tavorite-type LiNiSO4F was studied in r2SCAN, where its calculated band gap equals 3.1 eV.
Cs2Hg3Te4 (Ibam) was studied in HSE06, where its calculated band gap equals 2.0 eV.